First-principles data

rev-vdW-DF2 gives the band of the rock of NH2 bonded to Si (2 modes per cell) at the reacting site before the step N-H* + SiMe2(NMe2)2 → N-SiMe(NMe2)2* + CH4 on β-Si3N4(0001) (NH2: 6.0 nm⁻², NH: 6.0 nm⁻²) (lateral cell size 1.5 nm²) (remark: such values missed their lab check in r2SCAN+rVV10; less sure, as it couples to atoms that were held) a harmonic wavenumber (intensity-weighted mean) of 871 cm-1. RPBE ΔSCF on r2SCAN+rVV10 geometries gives a C atom (in C2H7NSi; bonded to 3 H and N; one of 2 alike) of reacted SiH3(NMe2) (split into C2H7NSi (on Al and Ru) and 2 × H (on Ru)) on RuAl(110) (clean surface) (at a coverage of 1.00/nm²) (remark: not checked against measurements; other products may be lower) a core-level C 1s binding-energy shift (relative to C bonded to 3 H and N in gaseous SiH3(NMe2), after adding the adsorbate-free surface's work function) of -1.60 eV. DFT-r2SCAN gives an In atom (bonded to 5 O; 3.96 Å from the defect) at an O vacancy holding one H (charge +1; as H on metal; the missing O was bonded to 1 In, 1 Ga and 1 Zn; nearest metals Zn at 1.8 Å, Ga at 2.2 Å, In at 2.2 Å, Ga at 3.2 Å and Zn at 3.7 Å) in amorphous InGaZnO4 of low density (4.75 g/cm³) (remark: such values missed their lab check, which had only other elements; a learned potential made the glass) a quadrupole coupling C_Q of ¹¹⁵In of 361 MHz and a field-gradient asymmetry η of 0.38. HSE06 on r2SCAN+rVV10 geometries predicts that monoclinic (P21/c) Hf0.5Zr0.5O2 with La on 12.5% of the cation sites and compensating vacancies on 3.12% of the O sites (stress-free, one quasi-random Hf14Zr14La4O62 cell) (remark: not checked against measurements) has a highest filled level relative to the polar Pca21 phase's (aligned at the anions) of 0.00 eV and a lowest empty level relative to the polar Pca21 phase's (aligned at the anions) of -0.20 eV. scalar-relativistic r2SCAN gives an isolated pair of neutral Y and Rh atoms (lowest electronic state found, spin-unrestricted) an expectation value of S² (0.3 Å apart) of 2.01, an expectation value of S² (0.35 Å apart) of 0.23, an expectation value of S² (0.4 Å apart) of 2.34, an expectation value of S² (0.45 Å apart) of 2.01, an expectation value of S² (0.5 Å apart) of 2.01 and an expectation value of S² (0.6 Å apart) of 2.01. LAK gives Ba2Bi3 (space group Immm) (r2SCAN structure, axes a < b < c) (remark: without dispersion, so weakly bound layers or chains may lie too far apart) a mean Fermi velocity of 7.60 ×10⁵ m/s. DFT-HSE06 predicts that the C_i–C_i pair in diamond (C) (ground-state configuration in each charge state) has a transition level above the valence band top at a hydrostatic volume change of -1.5% (+1/0) of 0.172 eV, a transition level above the valence band top at a hydrostatic volume change of +1.5% (+1/0) of 0.145 eV, a transition level above the valence band top at -1% strain under uniaxial stress along [110] in the most favourable orientation (+1/0) of 0.131 eV and a transition level above the valence band top at +1% strain under uniaxial stress along [110] in the most favourable orientation (+1/0) of 0.314 eV. harmonic transition-state theory on optB88-vdW//rev-vdW-DF2 predicts that the reaction Al(C2H5)(acac)* → Al(acac)* + C2H5* on Al/Rh-terminated RhAl(110) (acac: acetylacetonate) (remark: the same calculation in rev-vdW-DF2 missed its lab check on barriers) has a log10 of the forward rate constant in s⁻¹ (200 °C) of 5.6, a log10 of the forward rate constant in s⁻¹ (300 °C) of 7.3, a log10 of the forward rate constant in s⁻¹ (400 °C) of 8.4 and a log10 of the backward rate constant in s⁻¹ (300 °C, per site at unit coverages) of 7.4. harmonic transition-state theory on rev-vdW-DF2 predicts that the reaction of adsorbed SiCH3 with adsorbed H to form adsorbed CH4 and adsorbed Si on molybdenum (110) (remark: this method missed its lab check on barriers; only an estimate, as no saddle converged) has a log10 of the forward rate constant in s⁻¹ (200 °C, per site at unit coverages) of -3.5, a log10 of the forward rate constant in s⁻¹ (300 °C, per site at unit coverages) of -0.8, a log10 of the forward rate constant in s⁻¹ (400 °C, per site at unit coverages) of 1.1 and a log10 of the backward rate constant in s⁻¹ (300 °C, per site at unit coverages) of 4.3. RPBE//rev-vdW-DF2 gives the (201) surface plane of PtSi (space group No. 62) (outer planes as cut: Pt/Si/Pt/Pt at depths of 0.0/0.2/0.3/1.3 Å, axes: 5.7 × 3.6 × 6.0 Å) (remark: not checked against measurements) a work function of 4.95 eV. Measurements on PtSi (Pnma) find a work function of 5.4 eV (300 K). PBEsol on r2SCAN+rVV10 geometries gives Ga-doped rutile TiO2 with 2 Ga replacing Ti and 1 O vacancy per 8 formula units (lowest-energy configuration sampled, (001) thin film at +2% biaxial epitaxial strain, space group P1, axes referred to ideal rutile with a ≤ b) (remark: not checked against measurements) a mean Born effective charge of O along a of -2.60 e, a mean Born effective charge of O along b of -2.67 e and a mean Born effective charge of O along c of -3.16 e. ωB97M-V//ωB97X-D3(BJ) predicts that the gas-phase conversion of Rh(CH2CHCH2)3 to Rh(CH2CHCH2)2I via protonolysis by HI with release of CH3CHCH2 (remark: this method missed its lab check on activation energies) has an activation enthalpy at 298 K (from separated reactants, singlet path) of 30.7 kJ/mol.